First-principles data

We ran RPBE on ErPd2Si2 (space group I4/mmm) and found that its adsorption energy of H by RPBE is -0.26 eV.
We ran RPBE on the (001) surface of Cs3Au (space group C2/m) and found that its adsorption energy of H by RPBE is 0.14 eV.
We ran RPBE on the (100) surface of RhSb2 (space group P21/c) and found that its adsorption energy of H by RPBE is 0.00 eV, its adsorption energy of CO by RPBE is -1.134 eV and its adsorption energy of H less that of CO by RPBE is 1.13 eV.
We ran RPBE on Hf2NbTl (001) (space group P4/mmm) and found that its adsorption energy of H by RPBE is -0.73 eV.
We ran RPBE on Pd4Y3 (14-50) (space group R-3) and found that its adsorption energy of H by RPBE is -0.393 eV, its adsorption energy of CO by RPBE is -0.83 eV and its adsorption energy of H less that of CO by RPBE is 0.43 eV.
We ran RPBE on the (100) surface of Ir2Ge5 (space group C2/c) and found that its adsorption energy of H by RPBE is -0.01 eV, its adsorption energy of OH by RPBE is 0.14 eV and its adsorption energy of H less that of OH by RPBE is -0.15 eV.
When Ni5Pt2 (711) (space group Cmmm) is calculated with RPBE, the adsorption energy of H by RPBE is -0.39 eV.
When MnMoZr (103) (space group Imma) is calculated with RPBE, the adsorption energy of H by RPBE is -0.85 eV, the adsorption energy of OH by RPBE is -1.899 eV and the adsorption energy of H less that of OH by RPBE is 1.05 eV.
We ran RPBE on the (10-10) surface of Ba5Co5O14 (space group P-3m1) and found that its adsorption energy of H by RPBE is -1.44 eV.
We ran RPBE on lanthanum vanadate (001) (space group I4_1/a) and found that its adsorption energy of H by RPBE is 0.61 eV.
We ran RPBE on In3Se2 (0001) (space group R-3m) (remark: relaxed again to a volume 12% larger than its try's) and found that its adsorption energy of H by RPBE is 0.41 eV, its adsorption energy of OH by RPBE is 0.38 eV and its adsorption energy of H less that of OH by RPBE is 0.03 eV.
We ran RPBE on Bi2CaZn (105) (space group I4/mmm) and found that its adsorption energy of H by RPBE is 0.10 eV.
We ran RPBE on the (114) surface of HfMn2Ga5 (space group I4/mmm) and found that its adsorption energy of H by RPBE is -0.25 eV, its adsorption energy of OH by RPBE is -0.87 eV and its adsorption energy of H less that of OH by RPBE is 0.61 eV.
When InNiSc (311) (space group Pmma) (slab: large) is calculated with RPBE, the adsorption energy of H by RPBE is -0.737 eV.
We ran RPBE on the (310) surface of Zr4Sb3 (space group I-43d) and found that its adsorption energy of H by RPBE is -0.97 eV.
We ran RPBE on AcNbO4 (001) (space group I4_1/a) and found that its adsorption energy of H by RPBE is 1.52 eV.